Compound  Space group  System  Theory  Result
ZrB₁₂  Fm3̄m, cubic  -  SCAN+rVV10  density of states within about 0.4 eV of the Fermi energy 0.096 states/eV per atom
Ag₂GeSTe₂  Cmc2₁, orthorhombic  +1.6% strain applied along the [100] axis  r2SCAN  median of the energy distribution of optical transitions 2.961 eV; E(ε) − E(0) 0.673 meV per atom; longitudinal stress in uniaxial tension (+) or compression (−) 0.499 GPa